the cubic CuI(110)/AgInSe2(110) heterojunction was studied in r2SCAN+rVV10 with dielectric-dependent hybrid r2SCAN band edges (remark: not checked against measurements), where its valence band step from AgInSe2 to CuI equals 0.26 eV and its conduction band step from AgInSe2 to CuI equals 2.15 eV. Within r2SCAN+rVV10 with dielectric-dependent hybrid r2SCAN band edges, the Ge(110)/InGaAs2(112) [zincblende (110)] heterojunction, fit 3 (remark: not checked against measurements) is found to have a valence band step from InGaAs2 to Ge of 0.41 eV and a conduction band step from InGaAs2 to Ge of 0.43 eV.